Simulation summary

Task: estimate the ωB97M-V/SMD//B3LYP-D4 with no outer waters result for [Ru(C2H4NO2)(H2O)4]+ in water (octahedral, singlet, ligand bound by 1 amine N and 1 carboxyl O; ligand, in any protonation state: glycinate).
Answer: Ru–O(carboxyl) Wiberg bond index 0.37, Wiberg bond order of the Ru–N(amine) bond 0.44, smallest WBI between Ru and a coordinated water molecule 0.23 and highest WBI among the Ru–H2O bonds 0.28

Q: What does ωB97M-V/SMD//B3LYP-D4 with no outer waters give for [Ru(C3H5NO2S)(H2O)3]+ in water (octahedral, doublet, ligand bound by 1 amine N, 1 carboxyl O and 1 thiol S; ligand, in any protonation state: L-cysteinate)?
A: The Ru–O(carboxyl) Wiberg bond index is 0.44, the Wiberg bond order of the Ru–N(amine) bond is 0.47, the Wiberg bond order from Ru to the ligand's thiol S is 1.04, the smallest WBI between Ru and a coordinated water molecule is 0.21 and the highest WBI among the Ru–H2O bonds is 0.28.